Calculated properties

| Crystal | Space group | Case | Functional | Remark | Calculated smallest direct gap [eV] |
|---|---|---|---|---|---|
| ordered In0.6Ga0.4P0.4As0.6 | R3m | +0.5% biaxial strain in the (0001) plane | HSE06 | - | 0.641 |
| Na6SbBi | P-6m2 | -1% uniaxial strain along [0001] | revPBE | doubtful: the gap is so narrow that the bands may be crossed or inverted | 0.065 |